Calculated properties

We ran hybrid DFT (HSE06) on a Ge vacancy near the interface of SiO2 on Si0.75Ge0.25(110) strained to Si (2.9 Å into the Si0.75Ge0.25 from interface 1, at a site bonded to 1 Ge + 3 Si) (remark: one site in one model; not converged with the cell's size; this method missed its lab check) and found that its effective U for charge state -1 is 0.28 eV.
When oxygen interstitial (O_i) in amorphous In-Ga oxide with In:Ga = 1:5 (at a site where it relaxes in charge state 0 to a peroxide ion, with O–Ga bonds of 2.00 and 2.09 Å on one O and 1.87 and 1.99 Å on the other) is calculated with HSE06 (relaxed in HSE06) (remark: a learned potential made the glass; not checked against measurements, and a related check on crystals missed; one site in one model; includes a lasting rearrangement of the glass), the correlation energy U including structural relaxation is -1.12 eV.
When vacant O site near the boundary between non-crystalline ZrO$_{2}$ and non-crystalline SiO$_{2}$ (within a-SiO$_{2}$, 5.6 Å beyond interface 2, first shell of 2 Si) is calculated with HISS (remark: one site in one model; includes a wider rearrangement of the stack; not converged with the cell's size; the same calculation in HSE06 missed its lab check), the effective U for charge state +1 is -0.89 eV.
When an O vacancy near the interface of SiO$_{2}$ on Si$_{0.5}$Ge$_{0.5}$(001) strained to Si (within a-SiO$_{2}$, 0.4 Å beyond interface 1, first shell of 2 Si) is calculated with hybrid DFT (HSE06) (remark: one site in one model; this method missed its lab check), the effective U for charge state +1 is -2.89 eV.
When substitutional nitrogen (N_O) near the interface in an amorphous SiO$_{2}$-on-InGaZnO$_{4}$ stack, both layers amorphous (mixed Ga/In/Si coordination (1/1/1), 0.8 Å inside a-InGaZnO$_{4}$ from interface 1) is calculated with HISS (remark: one site in one model; includes a wider rearrangement of the stack; not converged with the cell's size; the same calculation in HSE06 missed its lab check), the effective U for charge state +2 is -0.37 eV and the effective U for charge state +1 is -0.48 eV.
When an O vacancy near the o-HfO$_{2}$(100)/a-SiO$_{2}$ interface (4.5 Å inside o-HfO$_{2}$ from interface #2, site with 3 Hf neighbours) is calculated with TASK (remark: one site in one model; the same calculation in HSE06 missed its lab check), the effective U for charge state +1 is 0.60 eV, the effective U for charge state 0 is 1.27 eV and the effective U for charge state -1 is -0.04 eV.
We ran HISS on a Ga-site vacancy close to the interface of SiO$_{2}$ on the polar GaN faces (5.9 Å deep in GaN from interface 1, the Ga-polar (0001) face of GaN in contact with SiO$_{2}$, 4-fold N coordinated) (remark: one site in one model; a broken-symmetry spin state; the same calculation in HSE06 missed its lab check) and found that its effective U for charge state 0 is 0.32 eV.
When interstitial O near the interfaces of the Si(110)/SiO$_{2}$/HfO$_{2}$ stack (in amorphous SiO$_{2}$, 0.7 Å from interface 1 (SiO$_{2}$ on the top Si(110) surface), bonded to 2 Si for q = 0 and 2 Si for q = -2) is calculated with HISS (remark: one site in one model; its rebonding leaves an atom further out short of a bond; the defect moves or rebonds away from this site; its depth differs with its charge; the same calculation in HSE06 missed its lab check), the effective U for charge state -1 is -3.27 eV.
We ran TASK on O_i point defect near the interface of a-ZrO$_{2}$ on a-Al$_{2}$O$_{3}$ (at a depth of 1.5 Å in amorphous Al$_{2}$O$_{3}$ from interface 1, first shell of 1 Al + 3 Zr for defect charge +2 and 3 Al + 1 Zr for -2) (remark: one site in one model; the defect moves or rebonds away from this site; not converged with the cell's size; its depth differs with its charge; the same calculation in HSE06 missed its lab check) and found that its effective U for charge state 0 is 1.64 eV.
When interstitial H near the interface of SiO2 on the polar faces of 4H-SiC (model 3) (2.3 Å into the 4H-SiC from interface 2, the C face, (000-1), of 4H-SiC against SiO2, bonded to 1 C at charge +1, bonded to 3 Si at charge -1) is calculated with TASK (remark: one site in one model; its depth differs with its charge; the same calculation in HSE06 missed its lab check), the effective U for charge state 0 is -1.46 eV.
We ran HISS on the oxygen interstitial (O_i) in the vicinity of the Al$_{2}$O$_{3}$–4H-SiC(0001) interface (0.4 Å into the amorphous Al2O3 from interface 2, the C face, (000-1), of 4H-SiC against Al2O3, bonded to 1 C + 2 Si at charge +2, bonded to 1 Al + 1 C at charge -2) (remark: one site in one model; includes a wider rearrangement of the stack; involves a charge that breaks a bond of the interface's own; not converged with the cell's size; the same calculation in HSE06 missed its lab check) and found that its effective U for charge state 0 is 2.66 eV and its effective U for charge state -1 is -1.77 eV.
When a Ga-site vacancy close to the interface of SiO$_{2}$ on the polar Al$_{0.25}$Ga$_{0.75}$N faces (5.8 Å into the Al$_{0.25}$Ga$_{0.75}$N from interface 1, the metal face, (0001), of Al$_{0.25}$Ga$_{0.75}$N against SiO$_{2}$, site bonded to 4 N) is calculated with TASK (remark: one site in one model; the defect moves or rebonds away from this site; not converged with the cell's size; an unsure charge correction; the same calculation in HSE06 missed its lab check), the effective U for charge state +3 is 1.17 eV.
When a Si vacancy near the interface of pseudomorphic Ge on Si(001) (7.5 Å from interface 1 into the Si, bonded to 4 Si atoms) is calculated with DFT (r2SCAN) (remark: one site in one model; the same calculation in HSE06 missed its lab check), the effective U for charge state -1 is 0.10 eV.
We ran TASK on interstitial O near the interface of amorphous HfO2 on amorphous In2O3 (0.3 Å into the amorphous HfO2 from interface 2, bonded to 1 Hf + 2 O at charge +2, bonded to 3 Hf at charge -2) (remark: one site in one model; not converged with the cell's size; its depth differs with its charge; the same calculation in HSE06 missed its lab check) and found that its effective U for charge state 0 is 1.47 eV.
When a-In-Ga-Zn-O (In:Ga:Zn = 1:1:2) containing an O_i defect (site hosting a peroxide anion at net defect charge 0, cation–O distances 1.93 Å (Ga) and 2.04 Å (Zn) for one atom, 1.89 Å (Ga) and 1.97 Å (Zn) for the other) is calculated with HSE06 (relaxed in HSE06) (remark: a learned potential made the glass; not checked against measurements, and a related check on crystals missed; one site in one model; includes a lasting rearrangement of the glass), the correlation energy U including structural relaxation is -0.40 eV.
When substitutional indium (In_Al) near the interface in an amorphous Al$_{2}$O$_{3}$-on-InGa$_{3}$Zn$_{2}$O$_{8}$ stack, both layers amorphous (within a-InGa$_{3}$Zn$_{2}$O$_{8}$, 0.0 Å beyond interface 2, first shell of 4 O) is calculated with TASK (remark: one site in one model; involves a charge at which the stack's own anions bond to each other; not converged with the cell's size; the same calculation in HSE06 missed its lab check), the effective U for charge state +1 is 0.40 eV.
When N vacancy close to the Si(001)/Si$_{3}$N$_{4}$ interface (within a-Si$_{3}$N$_{4}$, 2.3 Å beyond interface 2, first shell of 3 Si) is calculated with HISS (remark: one site in one model; includes a wider rearrangement of the stack; the carrier is trapped on other atoms nearby; its rebonding leaves an atom further out short of a bond; the same calculation in HSE06 missed its lab check), the effective U for charge state 0 is 0.24 eV.
When As_Ga near the Al$_{2}$O$_{3}$/As-terminated In$_{0.5}$Ga$_{0.5}$As(001) interface (distance 5.4 Å into In$_{0.5}$Ga$_{0.5}$As from interface 2, As-terminated (001) lower face of In$_{0.5}$Ga$_{0.5}$As meeting Al$_{2}$O$_{3}$, site coordinated by 4 As) is calculated with hybrid DFT (HSE06) (remark: one site in one model; this method missed its lab check), the effective U for charge state +1 is 0.24 eV and the effective U for charge state 0 is 0.81 eV.
When a gallium dangling bond back-bonded to three nitrogen atoms near the interface of Si$_{3}$N$_{4}$ with the (1-100) surface of GaN (z = 0.6 Å into GaN, with z = 0 at interface 1) is calculated with TASK (remark: one site in one model; the same calculation in HSE06 failed its lab check on Si and SiC), the effective U for charge state 0 is 0.64 eV.
When In_P near the Al$_{2}$O$_{3}$/In-terminated InP(001) interface (7.8 Å into the InP from interface 2, the lower cation-terminated (001) face of InP against Al2O3, at a site bonded to 4 In) is calculated with HISS (remark: one site in one model; includes a wider rearrangement of the stack; its depth differs with its charge; the same calculation in HSE06 missed its lab check), the effective U for charge state +3 is -0.24 eV.
We ran TASK on V_O near the interfaces of a Hf$_{0.5}$Zr$_{0.5}$O$_{2}$/SiO$_{2}$ bilayer on Si(001) (interface 4 (bottom Si(001) face against a-SiO$_{2}$), d = 1.0 Å into the SiO$_{2}$, site bonded to 2 Si atoms) (remark: one site in one model; not converged with the cell's size; the same calculation in HSE06 missed its lab check) and found that its effective U for charge state +1 is -2.07 eV.
When interstitial O near the interface of amorphous Al2O3 on bixbyite In2O3(001) (7.5 Å into the bixbyite In2O3 from interface 1, bonded to 1 In + 2 O at charge +2, bonded to 4 In at charge -2) is calculated with HISS (remark: one site in one model; the defect moves or rebonds away from this site; its depth differs with its charge; the same calculation in HSE06 missed its lab check), the effective U for charge state 0 is 1.99 eV and the effective U for charge state -1 is -1.11 eV.
We ran r2SCAN+rVV10 on interstitial H near the interface of amorphous Al2O3 on monolayer MoS2 (0.3 Å into the monolayer MoS2 from interface 2, bonded to 1 O at charge +1, bonded to 1 S at charge -1) (remark: one site in one model; includes a wider rearrangement of the stack; its depth differs with its charge; the same calculation in HSE06 missed its lab check) and found that its effective U for charge state 0 is -3.07 eV.
When substitutional nitrogen (N_O) near the interface in an amorphous HfO$_{2}$-on-InGaZn$_{4}$O$_{7}$ stack, both layers amorphous (distance to interface 2 = 2.8 Å, in a-HfO$_{2}$, nearest neighbors 3 × Hf, 1 × Zn) is calculated with HISS (remark: one site in one model; includes a wider rearrangement of the stack; not converged with the cell's size; the same calculation in HSE06 missed its lab check), the effective U for charge state +4 is 0.64 eV, the effective U for charge state +3 is -0.99 eV, the effective U for charge state +2 is 0.70 eV, the effective U for charge state +1 is 0.39 eV and the effective U for charge state 0 is -0.73 eV.